DFT results

CaH4As2O8 (P-1), (01-1) surface, ending in H (out of HO) over O (out of HO), O, half a plane of H, As, H (out of HO), O, O (out of HO) and O, from the bulk band edges by r2SCAN meta-GGA → conduction band minimum below the vacuum level 2.67 eV
Ba3P4O13 (P-1), (010) surface, ending in half a plane of Ba over O, from the bulk band edges by r2SCAN meta-GGA → conduction band minimum below the vacuum level -0.17 eV
(001)-oriented monoclinic CaBiO2F surface (No. 11), Bi-terminated, with O beneath, from the bulk band edges by r2SCAN meta-GGA → conduction band minimum below the vacuum level 1.75 eV
monoclinic calcium scandium tantalum nitride (Ca2ScTaN4) (No. 10), (31-1) face, Ca2ScTaN4-terminated, with Ca2ScTaN4 beneath, from the bulk band edges by r2SCAN meta-GGA → conduction band minimum below the vacuum level 2.72 eV
Rb3Cu2Cl7 (Ccce), (110) surface, ending in Cl (out of RbCl2) over RbCl (out of RbCl2) and Cl, from the bulk band edges by r2SCAN+rVV10 → conduction band minimum below the vacuum level 5.72 eV
rhombohedral bismuth scandium oxide (Bi3ScO6) (No. 148), (11-20) face, Bi-terminated, with O beneath, from the bulk band edges by HSE06 hybrid DFT → conduction band minimum below the vacuum level 1.82 eV
orthorhombic calcium molybdenum oxide (Ca2MoO4) (No. 61), (001) face, O-terminated, with Ca beneath, from the bulk band edges by HSE06 hybrid DFT → conduction band minimum below the vacuum level 1.16 eV
orthorhombic cesium copper sulfide (CsCuS4) (No. 19), (011) face, Cs-terminated, with S beneath, from the bulk band edges by HSE06 hybrid DFT → conduction band minimum below the vacuum level 1.71 eV
monoclinic barium nickel sulfide (BaNi2S4) (No. 11), (100) face, Ba-terminated, with 2 S beneath, from the bulk band edges by r2SCAN meta-GGA → conduction band minimum below the vacuum level 2.93 eV
(010)-oriented monoclinic BaSi2O4(OH)2·2H2O surface (No. 14), terminated by H (out of OH), with O, H, O (out of OH) and H beneath, from the bulk band edges by r2SCAN meta-GGA → conduction band minimum below the vacuum level 1.07 eV
(001)-oriented tetragonal Zn2SnGeN4 surface (No. 82), terminated by Sn (out of ZnSn), with 2 N beneath, from the bulk band edges by HSE06 hybrid DFT → conduction band minimum below the vacuum level 3.76 eV
(101)-oriented orthorhombic CaH2 surface, CaH-terminated, with H beneath, from the bulk band edges by r2SCAN meta-GGA → conduction band minimum below the vacuum level 0.98 eV
(10-10)-oriented hexagonal La3FeSiS7 surface (No. 173), terminated by half a plane of Fe, with S beneath, from the bulk band edges by HSE06 hybrid DFT → conduction band minimum below the vacuum level 3.06 eV
Mg8ZnN6 (P63/mcm), (11-20) surface, ending in Mg6N3 over Mg4Zn2N6, from the bulk band edges by HSE06 hybrid DFT → conduction band minimum below the vacuum level 2.31 eV
YMgInTe3 (Cmcm), (130) surface, ending in Mg over In, from the bulk band edges by HSE06 hybrid DFT → conduction band minimum below the vacuum level 3.07 eV
monoclinic zinc tungsten oxide (ZnWO4) (No. 15), (010) face, terminated by 2 O, with Zn beneath, from the bulk band edges by r2SCAN+rVV10 → conduction band minimum below the vacuum level 4.37 eV
orthorhombic barium phosphide (Ba5P4) (No. 62), (010) face, P-terminated, with 2 Ba beneath, from the bulk band edges by r2SCAN+rVV10 → conduction band minimum below the vacuum level 3.06 eV
(011)-oriented orthorhombic AgGaTeSe surface (No. 24), Se-terminated, with Ga beneath, from the bulk band edges by r2SCAN+rVV10 → conduction band minimum below the vacuum level 4.68 eV
(100)-oriented monoclinic C5H3ClCuNS surface (No. 14), Cl-terminated, with H beneath, from the bulk band edges by r2SCAN+rVV10 → conduction band minimum below the vacuum level 2.51 eV
(001)-oriented monoclinic SrCl2·2H2O surface (No. 15), H-terminated, with O and H beneath, from the bulk band edges by r2SCAN+rVV10 → conduction band minimum below the vacuum level 1.54 eV
(102)-oriented monoclinic Te2O5 surface (No. 4), TeO-terminated, with 3 O beneath, from the bulk band edges by HSE06 hybrid DFT → conduction band minimum below the vacuum level 4.71 eV
tetragonal yttrium zirconium oxide (Y2Zr8O19) (No. 115), (001) face, O-terminated, with Zr, O, O and Y beneath, from the bulk band edges by HSE06 hybrid DFT → conduction band minimum below the vacuum level 4.85 eV
HfTiO4 (I41/a), (112) surface, ending in O over 2 O, from the bulk band edges by r2SCAN meta-GGA → conduction band minimum below the vacuum level 3.49 eV
monoclinic barium gadolinium chloride (Ba2GdCl7) (No. 14), (010) face, Cl-terminated, with Ba beneath, from the bulk band edges by r2SCAN+rVV10 → conduction band minimum below the vacuum level 3.28 eV
orthorhombic cadmium zinc oxide (Cd3ZnO4) (No. 31), (010) face, Cd2O2-terminated, with CdZnO beneath, from the bulk band edges by r2SCAN meta-GGA → conduction band minimum below the vacuum level 5.43 eV
(111)-oriented γ-Ge3N4 surface, terminated by half a plane of Ge, with Ge and 4 N beneath, from the bulk band edges by HSE06 hybrid DFT → conduction band minimum below the vacuum level 3.05 eV
(100)-oriented triclinic C14H14CuN4O8 surface (No. 2), terminated by H (out of OH), with half a plane of H, half a plane of C, C, half a plane of H, half a plane of H, N, N, half a plane of C, C, C, half a plane of H, H, O (out of OH) and CO beneath, from the bulk band edges by r2SCAN+rVV10 → conduction band minimum below the vacuum level 1.85 eV
MgVO3 (Cmcm), (111) surface, ending in O over O and MgV, from the bulk band edges by r2SCAN+U → conduction band minimum below the vacuum level 2.58 eV
(001)-oriented tetragonal AgCuInGaTe4 surface (No. 82), terminated by half a plane of CuIn, with 2 Te beneath, from the bulk band edges by r2SCAN+rVV10 → conduction band minimum below the vacuum level 4.16 eV
monoclinic silver tin phosphide (Ag3SnP7) (No. 11), (010) face, AgSnP-terminated, with Ag beneath, from the bulk band edges by r2SCAN meta-GGA → conduction band minimum below the vacuum level 3.82 eV
tetragonal silver zinc aluminum sulfide (AgZn2AlS4) (No. 121), (110) face, S-terminated, with 2 Zn beneath, from the bulk band edges by r2SCAN meta-GGA → conduction band minimum below the vacuum level 4.01 eV
wolframite-type ScTaO4 (P2/c), (001) surface, ending in O over O and ScTa, from the bulk band edges by r2SCAN meta-GGA → conduction band minimum below the vacuum level 2.81 eV